Simulation summary

## MgB2F8 in C2/m, sheet, 2 layers
DFT (r2SCAN) results
EA: 1.9 eV

## Nb4AsP3 in #6, neutral vacant P site (site 1 of 6), 32-atom host supercell, chemical potentials taken from the elemental phases
DFT-PBEsol results
energy of formation: 4.4 eV

## Al4PAs2Sb in #38, Te-for-As substitution, site fraction 1/12
MGGAC results
computed widest gap in the density of states around E_F: 1.575 eV
computed HOMO-LUMO gap: 0.000 eV

## Rb4PtAs2 in #166, (11-20) surface, 8.7 Å slab
hybrid DFT (HSE06) results
remark: doubtful: it includes the strain energy of another functional's geometry
surface energy γ: 0.3 J/m²